Task: estimate the hybrid DFT (HSE06) result for a neutral Zn vacancy (next to 5 Cu and 3 Ni) in NiCu2Zn3 (P-3m1) (36-atom cell).
Answer: density of states within about 0.4 eV of the Fermi level 0.283 states/eV per atom

Task: estimate the DFT (r2SCAN) result for orthorhombic GaIn5Sr2Zn2 (Amm2).
Answer: mean distance from Ga to its nearest neighbour 2.478 Å

Task: estimate the DFT (r2SCAN) result for Ruddlesden–Popper potassium tetrafluoronickelate (remark: not the ground state).
Answer: net moment 0.29 μB/atom

Task: estimate the DFT-LDA result for the (110) surface of tetragonal InRu4Sc5 (P4/mmm) (d_slab = 9.1 Å).
Answer: work function 3.85 eV

Task: estimate the r2SCAN+SOC result for PtCuGa4 (P4/mmm).
Answer: density of states within about 0.2 eV of the Fermi level 0.311 states/eV per atom

Task: estimate the DFT (PBEsol) result for v(Ni)^× (site 3 of 3) in rhombohedral GdMg2Ni9 (R-3m) (36-site supercell).
Answer: mean outward shift of the defect site's first shell of neighbours -0.027 Å and largest shift of a host atom 0.048 Å

Task: estimate the PET-OMat-S (machine-learned potential) result for V4MnAl (P4/mmm).
Answer: shear modulus (Hill average) 58.88 GPa, Young's modulus (Hill average) 158.6 GPa, elastic constant C11 236.3 GPa, elastic constant C12 146.0 GPa, elastic constant C13 144.4 GPa and elastic constant C33 211.7 GPa

Q: What does DFT (r2SCAN) give for Cd substituting for Ag in Zr2AuAg (I4/mmm) (1 in 8)?
A: The lattice constant a is 4.282 Å, the lattice constant c is 8.524 Å, the mean distance from the doped site to its 12 nearest neighbours is 3.046 Å and the change in volume per atom is 0.451 %.

Task: estimate the BEEF-vdW result for a (100)-oriented slab of La3Pd (around 7 angstroms thick, outermost lanthanum swapped out for yttrium).
Answer: work function 3.18 eV

Q: What does hybrid DFT (HSE06) give for Cd(In) (site 2 of 4) in triclinic ordered InAs0.5Sb0.5 (P1) (1 of 16 replaced)?
A: The calculated gap between filled and empty levels is 0.000 eV.

Q: What does OFR2 give for hexagonal In2Pt3 (P63/mmc) (remark: doubtful)?
A: The density of states within about 0.4 eV of the Fermi level is 0.225 states/eV per atom.

Task: estimate the DFT (r2SCAN) result for Hf(Ni)^× in tetragonal Ge4HfNi2Ti (P4mm) (32-site supercell).
Answer: mean outward shift of the defect site's first shell of neighbours 0.096 Å and largest shift of a host atom 0.250 Å

Task: estimate the DFT (PBEsol) result for the (010) surface of V5Mn6Si (Cmmm) (18.0 Å film) (remark: doubtful).
Answer: work function 5.02 eV

Task: estimate the PET-OMat-S (machine-learned potential) result for Cd(Ti) in rhombohedral InNTi3 (R-3m) (1 of 21 replaced).
Answer: substitution energy 2.55 eV

Q: What does DFT (r2SCAN) give for a neutral Cu interstitial in In7P3As4 (Imm2) (28-atom cell)?
A: The calculated widest gap near the Fermi level is 0.264 eV and the calculated gap between filled and empty levels is 0.000 eV.

Q: What does mTASK give for In(As)^× (site 1 of 4) in monoclinic As4Ga5InP2 (Cm) (36-site supercell)?
A: The calculated widest gap near the Fermi level is 0.869 eV and the calculated gap between filled and empty levels is 0.000 eV.

Task: estimate the hybrid DFT (HSE06) result for the (110) surface of cubic F6K2NaRh (Fm-3m) (d_slab = 11.8 Å).
Answer: calculated smallest direct gap 4.094 eV

Task: estimate the GAM result for Pb(Ga) in tetragonal lithium tetraiodogallate (I-4) (1 of 5 replaced).
Answer: calculated widest gap near the Fermi level 1.984 eV and calculated gap between filled and empty levels 0.232 eV

Task: estimate the revTPSS result for Nb2WRh3Al6 (Cmmm) (remark: doubtful: it includes the strain energy of another functional's geometry).
Answer: energy of mixing from NbRhAl2 and WRhAl2 in the P4/mmm structure -2.303 meV/atom

Task: estimate the hybrid DFT (HSE06) result for Te(Mg) in tetragonal magnesium dicarbide (P42/mnm) (1 of 8 replaced).
Answer: calculated widest gap near the Fermi level 1.440 eV and calculated gap between filled and empty levels 1.440 eV

Q: What does r2SCAN+rVV10 give for a neutral Ca vacancy in CaNiCuSi2 (I-4m2) (25-atom cell, from the pure elements)?
A: The defect formation energy is 3.95 eV.

Q: What does MVS give for Ba2PtGa (R3m) (remark: doubtful)?
A: The mean Fermi velocity is 2.428 10⁵ m/s.

Q: What does DFT (PBEsol) give for Sc3ZrSb2 (P-4m2)?
A: The density of states within about 0.4 eV of the Fermi level is 0.861 states/eV per atom.

Q: What does PET-MAD-S 1.6 (machine-learned potential) give for Cd(Al) (5-fold site) in tetragonal Al4Ba (I4/mmm) (-1.5% biaxial strain in the (001) plane, 1/20 doping)?
A: The substitution energy is 0.12 eV.